Calculated properties

| Compound | Theory | Permanent dipole moment [D] |
|---|---|---|
| gaseous TaH3(CH3C(O)O)Cp | ωB97X-D3(BJ) | 3.31 |
| gaseous In(CH3N(CH3)NH)Cl2 | ωB97X-D3(BJ) | 3.44 |
| gaseous Hf(OSiH2OSiH2OSiH2OCH3)(MeCp)2(CH3) | ωB97X-D3(BJ) | 1.64 |